Simulation summary

AgCuAl2Se4 (#121), (100) face, d_slab = 5.6 Å by MS0 (remark: doubtful: it includes the strain energy of another functional's geometry) → surface energy 0.88 J/m2
ThCr2Si2-type BaRu2As2, (101) face, d_slab = 3.9 Å by r²SCAN → surface energy 1.30 J/m2
Mg4ZnSn3 (P4/mmm), (110) surface, 11.3 Å film by HISS (remark: doubtful: it includes the strain energy of another functional's geometry) → surface energy 0.60 J/m2
ScNiP (#62), (010) face, d_slab = 3.7 Å by AM05 (remark: doubtful: it includes the strain energy of another functional's geometry) → surface energy 2.16 J/m2
Ta2MnFe (#123), (110) face, d_slab = 8.6 Å by r²SCAN → surface energy 2.79 J/m2
CaIrO4 (#14), (010) face, d_slab = 5.1 Å by r2SCAN+D3(BJ)-ATM (remark: doubtful: it includes the strain energy of another functional's geometry) → surface energy 1.04 J/m2
PbSnS2 (#12), (010) face, d_slab = 10.3 Å by PET-OMAD-S (machine-learned potential) → surface energy 0.48 J/m2
W2MoCrN4 (#187), (11-20) face, d_slab = 5.6 Å by GGA-PBEsol → surface energy 2.49 J/m2